Simulation summary

Within RPA@r²SCAN, Ti2Mn2Co2SnGe (P-4m2) is found to have an alloy formation enthalpy from the F-43m parent compounds TiMnCoGe and TiMnCoSn of 24.91 meV atom⁻¹.

Within HSEsol, ordered TiMnCoSn0.75Ge0.25 (P-43m) (remark: doubtful: it includes the strain energy of another functional's geometry) is found to have an alloy formation enthalpy from the F-43m parent compounds TiMnCoGe and TiMnCoSn of 14.72 meV atom⁻¹.

Within SOGGA, ordered TiMnCoSn0.25Ge0.75 (P-43m) is found to have an alloy formation enthalpy from the F-43m parent compounds TiMnCoGe and TiMnCoSn of 14.94 meV atom⁻¹.